Calculated properties

We ran r²SCAN+rVV10 on C36H34CoN2O6 (P-1) and found that its effective mass of electrons at an angle of 22° to [110] is 1.3 m₀, its effective mass of electrons at an angle of 12° to [1−10] is 3.2 m₀ and its electron effective mass perpendicular to the ab plane is 37 m₀.
When AgVO2(SeO3) (Pbcm) is calculated with DFT-r2SCAN, the effective electron mass in the c direction is 0.40 m₀ and the b-axis electron effective mass is 6.4 m₀.
We ran r²SCAN+U on TlCo2O4 (P2/m) and found that its effective mass of electrons at an angle of 22° to [10−1] is 0.92 m₀, its b-axis electron effective mass is 1.1 m₀ and its effective mass of electrons at an angle of 3° to [101] is 2.3 m₀.
We ran DFT-r2SCAN on Tl2AgPu3O12 (C2/m) and found that its electron m* at 25° relative to the a–b plane normal is 1.4 m₀ and its b-axis electron effective mass is 1.6 m₀.